compound, symmetry, functional, density of states within about 0.4 eV of the Fermi level [states/eV per atom], energy of mixing from Sr2SnBiP2 and Sr2SnSbP2 in the P4mm structure [meV/atom]
Sr4Sn2BiSbP4, I4mm, r²SCAN+SOC, 0.231, 1.501